Computed values

LAK on r2SCAN geometries run on low-density amorphous InGaZnO4 (4.75 g/cm³), O atom (neighbours Ga at 1.84 Å (which has 4 O), Zn at 1.89 Å (3 O), In at 2.09 Å (4 O); 2.82 Å from the defect) at an O vacancy (charge +2; the missing O was bonded to 1 In, 1 Ga and 1 Zn; nearest metals In at 2.3 Å, Zn at 2.4 Å, Ga at 2.7 Å, Zn at 2.9 Å and Zn at 3.5 Å) (remark: such values missed their lab check; a learned potential made the glass; includes a lasting rearrangement of the glass) finished: C_Q(¹⁷O) = 5.17 MHz, asymmetry ηQ of the quadrupole coupling tensor = 0.18